When ScZrCdZn (No. 99) is calculated with MACE-MPA-0 (machine-learned potential), the lowest zone-centre optic mode frequency (negative when imaginary) is 101.0 cm-1.
We ran r2SCAN+D3(BJ) on 1T-hafnium ditelluride (under 1.5 GPa pressure) and found that its lowest zone-centre optic mode frequency (negative when imaginary) is 102.0 cm-1.
When Sn₂TiSiO₆ (No. 146) (fixed Sn₂HfSiO₆ cell) is calculated with rVV10, the lowest zone-centre optic mode frequency (negative when imaginary) is 100.7 cm-1.
When silver niobate (No. 167) is calculated with DFT-PBEsol, the lowest zone-centre optic mode frequency (negative when imaginary) is -170.8 cm-1.
We ran DFT-r2SCAN on TaAu5 (C2/m) (at 3 GPa) and found that its lowest zone-centre optic mode frequency (negative when imaginary) is 38.39 cm-1.
When Ti2Mo2SSe7 (P3m1) is calculated with rVV10, the lowest zone-centre optic mode frequency (negative when imaginary) is 13.67 cm-1.
When yttrium(III) selenide (No. 167) is calculated with DFT-r2SCAN, the lowest zone-centre optic mode frequency (negative when imaginary) is 64.83 cm-1, the ε∞ (isotropic average) is 6.328, the mean long-wavelength refractive index is 2.515 and the optical birefringence (extraordinary minus ordinary) is -0.002.
We ran DFT (LDA) on Y₃In (No. 123) and found that its lowest zone-centre optic mode frequency (negative when imaginary) is 93.58 cm-1.
We ran DFT-PBEsol on BeZn₃S₄ (No. 215) (remark: doubtful: two programs disagree under PBEsol) and found that its lowest zone-centre optic mode frequency (negative when imaginary) is 92.98 cm-1.
We ran SevenNet-0 (machine-learned potential) on ZrTi3N2 (Amm2) and found that its lowest zone-centre optic mode frequency (negative when imaginary) is -26.84 cm-1.
We ran DFT-PBEsol on RbLi₂TeF (No. 123) and found that its lowest zone-centre optic mode frequency (negative when imaginary) is -253.5 cm-1.
When MgZnSeTe (No. 160) is calculated with DFT-PBEsol, the lowest zone-centre optic mode frequency (negative when imaginary) is 46.64 cm-1, the ε∞ (isotropic average) is 6.630 and the mean long-wavelength refractive index is 2.575.
We ran DFT-PBEsol on Pt₃Au₂ (No. 164) (ε_biax = +3% in the (112̄0) plane, all other strains zero) and found that its lowest zone-centre optic mode frequency (negative when imaginary) is 16.91 cm-1.
When BaNi₂Si (No. 59) is calculated with SOGGA, the lowest zone-centre optic mode frequency (negative when imaginary) is 52.55 cm-1.
We ran PET-MAD-S 1.6 (machine-learned potential) on CaZnSn (No. 186) (under 0.5 GPa pressure) and found that its lowest zone-centre optic mode frequency (negative when imaginary) is 89.19 cm-1.
When AlHCl (No. 139) (fixed InHCl cell) is calculated with DFT-PBEsol, the lowest zone-centre optic mode frequency (negative when imaginary) is -28.47 cm-1, the ε∞ (isotropic average) is 4.402, the mean long-wavelength refractive index is 2.098 and the optical birefringence (extraordinary minus ordinary) is -0.409.
We ran MACE-MPA-0 (machine-learned potential) on Na₂SiP₂ (No. 72) and found that its lowest zone-centre optic mode frequency (negative when imaginary) is 46.67 cm-1.
We ran DFT-PBEsol on BaPdNiSi (No. 160) and found that its lowest zone-centre optic mode frequency (negative when imaginary) is 60.00 cm-1, its basal-plane ρe-ph at 300 K is 13.04 uOhm cm, its phonon contribution to the c-axis resistivity at 300 K is 107.2 uOhm cm, its EPC constant λ is 0.465 and its electron mean free path λ (300 K) is 5.865 nm.
We ran DFT-r2SCAN on Ba4SrTe5 (R-3m) (+1.2% uniaxial strain along [0001]) and found that its lowest zone-centre optic mode frequency (negative when imaginary) is 34.76 cm-1.
When Sc₂TiGaC (No. 123) is calculated with DFT-HSE06, the lowest zone-centre optic mode frequency (negative when imaginary) is 128.4 cm-1.
When CdGePAs (R3m) is calculated with PET-OMAD-S (machine-learned potential), the lowest zone-centre optic mode frequency (negative when imaginary) is 55.28 cm-1.
We ran DFT-r2SCAN on MgTiN₂ (No. 62) and found that its lowest zone-centre optic mode frequency (negative when imaginary) is 120.9 cm-1, its Tr(κL)/3 at 300 K is 24.46 W/(m K) and its orientation-averaged phonon thermal conductivity at 300 K for isotopically pure material is 24.93 W/(m K).
When CaCoAlSi₂ (No. 119) is calculated with DFT-HSE06, the lowest zone-centre optic mode frequency (negative when imaginary) is 142.1 cm-1.
We ran HSE06+D3 on beta-gallium(II) sulfide (No. 194) and found that its lowest zone-centre optic mode frequency (negative when imaginary) is 24.42 cm-1.
When AgAuSn (No. 216) is calculated with PET-MAD-S 1.6 (machine-learned potential), the lowest zone-centre optic mode frequency (negative when imaginary) is 106.3 cm-1.
When GaPd₂Cu (No. 225) is calculated with DFT-PBEsol, the lowest zone-centre optic mode frequency (negative when imaginary) is 143.9 cm-1.
When beta-lithium antimonide ([110]–[001] shear strain: +3.6%) is calculated with DFT-PBEsol, the lowest zone-centre optic mode frequency (negative when imaginary) is 159.9 cm-1.
We ran PET-MAD-S 1.6 (machine-learned potential) on silicon disulfide (No. 58) and found that its lowest zone-centre optic mode frequency (negative when imaginary) is -176.2 cm-1.
We ran r2SCAN+D4 on SrMg₂TeO₆ (No. 148) (under 10 GPa pressure) and found that its lowest zone-centre optic mode frequency (negative when imaginary) is 101.1 cm-1, its ε∞ (isotropic average) is 3.163, its mean long-wavelength refractive index is 1.778 and its optical birefringence (extraordinary minus ordinary) is 0.036.
When RbPCl6 (C2/m) is calculated with DFT-PBEsol, the lowest zone-centre optic mode frequency (negative when imaginary) is 30.04 cm-1.
When NiAs-type titanium monosulfide ((101̄0) plane strained biaxially by -2.4%) is calculated with MACE-MPA-0 (machine-learned potential), the lowest zone-centre optic mode frequency (negative when imaginary) is 211.2 cm-1.
We ran PET-OMat-S (machine-learned potential) on LaMgNi₂Ga₂ (No. 164) (under 3 GPa pressure) and found that its lowest zone-centre optic mode frequency (negative when imaginary) is 83.82 cm-1.